Computed values

WC gives B2 NiAl (Pm-3m) ([001]–[110] shear strain: +2.25%) a density of states within about 0.2 eV of the Fermi level of 0.414 states/eV per atom and a mean Fermi velocity of 7.008 10⁵ m/s. PBEsol+U predicts that NdNi4Ag (F-43m) has a density of states within about 0.2 eV of the Fermi level of 1.091 states/eV per atom, a spin polarisation near the Fermi level of 1.98 % and a largest spin moment on one atom of 2.883 μB. HSE06 hybrid DFT gives CuInSn (F-43m) a density of states within about 0.2 eV of the Fermi level of 0.315 states/eV per atom and a mean Fermi velocity of 13.12 10⁵ m/s. PBEsol+SOC predicts that MoVS3Se (P3m1) has a density of states within about 0.2 eV of the Fermi level of 0.363 states/eV per atom, a largest spin moment on one atom of 0.676 μB and a largest orbital moment on one atom, in size of 0.001 μB. r2SCAN meta-GGA gives MgLaCu2Al (I-4m2) a density of states within about 0.2 eV of the Fermi level of 0.800 states/eV per atom. AM05 predicts that MnNi5 (Cmmm) (at the lattice parameters of TaNi5) has a density of states within about 0.2 eV of the Fermi level of 1.238 states/eV per atom, a spin polarisation near the Fermi level of -45.24 % and a largest spin moment on one atom of 3.307 μB. HSE06 hybrid DFT predicts that NbVAl6 (P4/mmm) has a density of states within about 0.2 eV of the Fermi level of 0.102 states/eV per atom, a shear modulus (Hill average) of 113.5 GPa, a Young's modulus (Hill average) of 265.8 GPa, an elastic constant C11 of 261.0 GPa, an elastic constant C12 of 97.54 GPa and an elastic constant C13 of 50.82 GPa. DFT (PBEsol) predicts that VGe (P2_13) (at the lattice parameters of TaGe) has a density of states within about 0.2 eV of the Fermi level of 0.677 states/eV per atom. optPBE-vdW gives TiRuNiZn (Pmmm) (at the lattice parameters of ScRuNiZn) (remark: doubtful) a density of states within about 0.2 eV of the Fermi level of 0.302 states/eV per atom. r2SCAN meta-GGA predicts that VTaP2 (P-3m1) has a density of states within about 0.2 eV of the Fermi level of 0.519 states/eV per atom, a mean Fermi velocity of 2.825 10⁵ m/s, a Drude plasma energy (mean over directions) of 3.311 eV, a Drude plasma energy (in the basal plane) of 3.392 eV, a resistivity times mean free path, ρλ (mean over directions) of 15.99 10⁻¹⁶ Ω m² and a resistivity times mean free path, ρλ (in the basal plane) of 15.35 10⁻¹⁶ Ω m². HSE06 hybrid DFT gives TiGe2 (I4/mmm) a density of states within about 0.2 eV of the Fermi level of 0.719 states/eV per atom and a mean Fermi velocity of 5.445 10⁵ m/s. DFT (PBEsol) gives Ti2Sn (P6_3/mmc) (remark: doubtful) a density of states within about 0.2 eV of the Fermi level of 0.563 states/eV per atom. optB86b-vdW gives HfZrSnSe6 (R3) a density of states within about 0.2 eV of the Fermi level of 0.138 states/eV per atom. MVS predicts that Ga4N3As (P3m1) has a density of states within about 0.2 eV of the Fermi level of 0.056 states/eV per atom. r²SCAN+SOC predicts that Mo5PtAl2 (P-4m2) (at the lattice parameters of Mo5CuAl2) has a density of states within about 0.2 eV of the Fermi level of 0.692 states/eV per atom. r2SCAN meta-GGA predicts that D022 VPt3 (I4/mmm) has a density of states within about 0.2 eV of the Fermi level of 0.757 states/eV per atom, a mean Fermi velocity of 4.006 10⁵ m/s, a spin polarisation near the Fermi level of 42.56 % and a largest spin moment on one atom of 1.326 μB. In experiments on VPt3 (phase not stated), the ordered moment is 1 μB (for V, 1.7 K, atomically ordered). DFT-LDA predicts that beta-WB (Cmcm) (+1.2% uniaxial strain along [010]) has a density of states within about 0.2 eV of the Fermi level of 0.411 states/eV per atom and a mean Fermi velocity of 6.565 10⁵ m/s. r2SCAN meta-GGA predicts that In3BAsSb3 (R3m) has a density of states within about 0.2 eV of the Fermi level of 0.068 states/eV per atom. r2SCAN meta-GGA predicts that Hf2CrIn (P4/mmm) (ε_[100] = +0.8%, uniaxial) has a density of states within about 0.2 eV of the Fermi level of 0.614 states/eV per atom, a mean Fermi velocity of 3.361 10⁵ m/s, an energy relative to the unstrained cell of 0.584 meV/atom and a uniaxial stress, positive in tension of 1.135 GPa. DFT (PBEsol) predicts that Ta2NbW3 (Cmmm) has a density of states within about 0.2 eV of the Fermi level of 0.716 states/eV per atom, a shear modulus (Hill average) of 86.03 GPa, a Young's modulus (Hill average) of 232.3 GPa, a Drude plasma energy (mean over directions) of 7.710 eV, a resistivity times mean free path, ρλ (mean over directions) of 6.697 10⁻¹⁶ Ω m² and a Poisson's ratio (Hill average) of 0.350. HSE06 hybrid DFT gives Y4AgAl3 (Pmmm) (at the lattice parameters of Sc4AgAl3) a density of states within about 0.2 eV of the Fermi level of 0.398 states/eV per atom. HSE06 hybrid DFT gives SrMgPt2Al (I-4m2) (at the lattice parameters of CaMgPt2Al) a density of states within about 0.2 eV of the Fermi level of 0.334 states/eV per atom. DFT-LDA gives WTlOBr4 (C2/m) (-0.8% (100) biaxial strain) a density of states within about 0.2 eV of the Fermi level of 0.848 states/eV per atom. optPBE-vdW predicts that ScPtSn (P6_3mc) (remark: doubtful) has a density of states within about 0.2 eV of the Fermi level of 0.746 states/eV per atom. GAM gives Nb2GaC MAX phase a density of states within about 0.2 eV of the Fermi level of 0.402 states/eV per atom. BEEF-vdW gives SrAuSb (P-6m2) (-1.6% uniaxial strain along [11-20]) a density of states within about 0.2 eV of the Fermi level of 0.136 states/eV per atom, an energy relative to the unstrained cell of 2.009 meV/atom and a uniaxial stress, positive in tension of -1.302 GPa. SCAN+rVV10 predicts that BaZn2Si2 (P-3m1) has a density of states within about 0.2 eV of the Fermi level of 0.560 states/eV per atom. r²SCAN+SOC predicts that Sc2In2S (R-3m) (ε_[11-20] = -1.5%, uniaxial) has a density of states within about 0.2 eV of the Fermi level of 0.611 states/eV per atom, an energy relative to the unstrained cell of 1.318 meV/atom and a uniaxial stress, positive in tension of -1.227 GPa. AM05 predicts that Ni2In3 (P-3m1) (ε_[11-20] = -0.8%, uniaxial) has a density of states within about 0.2 eV of the Fermi level of 0.335 states/eV per atom. HSE06 hybrid DFT predicts that YAl2Ge2 (P-3m1) has a density of states within about 0.2 eV of the Fermi level of 0.268 states/eV per atom. N12 predicts that YTi2InC (P4/mmm) has a density of states within about 0.2 eV of the Fermi level of 0.819 states/eV per atom. MS0 gives TiMoGeSi3 (C2) a density of states within about 0.2 eV of the Fermi level of 0.358 states/eV per atom.